Computed values

crystal & space group & system & method & remark & result \\
\hline
triclinic CaSi2O5 & - & Li_Ca, 2i site at (0.11, 0.53, 0.21) & r²SCAN with HSE06 band edges & further charges may be stable & unpaired-spin count for q = 0 1; unpaired-spin count for q = -1 0.00 \\
ilmenite-type ZnGeO3 & R-3 & Zn on Ge's site, in the growth that favours it most & r²SCAN with HSE06 band edges & - & formation energy in the -1 charge state with the Fermi level at the valence band maximum 5.05 eV; formation energy in the -2 charge state with the Fermi level at the valence band maximum 7.30 eV \\
monoclinic aluminium selenide & Cc & V_Se, at (0.36, 0.41, 0.12), Wyckoff 4a & DD-RSH-CAM & further charges may be stable & (0/2+) charge transition level above the VBM 1.27 eV; (0/2+) charge transition level below the CBM 2.23 eV \\
monoclinic Sr6Y2Al4O15 & C2 & (100) surface plane, O termination above O and Al, from the bulk band edges & r²SCAN & - & ionization energy 6.47 eV \\
hexagonal W2MoSe2S4 & P-6m2 & V_W & r²SCAN+rVV10 with HSE06 band edges & further charges may be stable & zero-phonon line for hole capture in charge state -3 0.85 eV; Franck-Condon shift dFC for capture of a hole by a center of charge -3 0.03 eV; peak emission energy Eem for hole capture at charge -3 (if radiative) 0.83 eV; full width at half maximum of the emission band at 300 K for hole capture at charge -3 0.09 eV \\
tetragonal Ba3Ti2S7 & I4/mmm & (101) surface plane, a half layer of Ba termination above S, from the bulk band edges & HSE06 & - & conduction band minimum below the vacuum level 4.04 eV \\
triclinic AgCu3In4Te8 & P1 & (102) surface plane, Te termination above Cu2In2Te2 and, on the other side, 2 Te termination above AgCuIn2 & r²SCAN+rVV10 & - & mean specific surface energy 0.45 J/m2; isotropic part of the mean tensile surface stress 0.3 N/m \\
orthorhombic CaY2O4 & Cmcm & N_O, 4a site (0, 0, 0), most favorable growth conditions for the defect & r²SCAN with HSE06 band edges & - & formation energy ΔEf with the Fermi level at the center of the bandgap 1.50 eV \\
CaLaGa3S7 & P21 & F on S's site, site 2a at 0.19 0.0 0.11 & HSE06 & - & (−/+) charge transition level above the VBM 2.23 eV; (−/+) charge transition level below the CBM 1.10 eV \\
cubic NaBa2OsO6 & Fm-3m & (111) surface plane, a half layer of Na termination above Ba & r²SCAN & - & sphere-integrated magnetic moment of the topmost osmium atoms 0.41 μ_B \\
orthorhombic LaMnN2 & Pmmn & (101) surface plane, La termination above MnN, from the bulk band edges & r²SCAN & The ionisation energy lies outside the usual range, so it may be wrong & conduction band minimum below the vacuum level 1.31 eV \\
Rb2SbB3O8 & P21/c & Be on B's site, site 4e at 0.1 0.17 0.71, in the growth that favours it most & r²SCAN with HSE06 band edges & - & formation energy ΔEf with the Fermi level at the center of the bandgap 0.65 eV \\
Sr6YAl(BO3)6 & R-3 & Si on B's site & HSE06 & - & (−/+) charge transition level above the VBM 4.78 eV; (−/+) charge transition level below the CBM 2.04 eV \\
Ba2MnS3 & Pnma & (101) surface, ending in Ba over 2 S and BaS, from the bulk band edges & HSE06 & - & conduction band minimum below the vacuum level 0.88 eV \\
CaCrF6 & R-3 & (01-12) surface, ending in F over 2 F & r²SCAN+U & - & occupied surface-state level above the bulk VBM 0.36 eV; mean in-plane tensile surface stress 0.0 N/m \\
AgCu2PS4 & Pmn21 & Nd on Ag's site & r²SCAN with HSE06 band edges & further charges may be stable & ZPL of the conduction-band-to-defect transition (initial charge state +2) 1.25 eV; Franck–Condon shift for electron capture at charge +2 0.36 eV; ⟨ħω⟩ (e⁻ capture, initial q = +2) 17 meV; lower bound to the Huang-Rhys S factor for electron capture at a centre in charge state +2 21.2; classical nonradiative multiphonon (NMP) barrier for electron capture in charge state +2 0.55 eV; PL band maximum ħω_max for radiative capture of a CBM electron in charge state +2 0.89 eV \\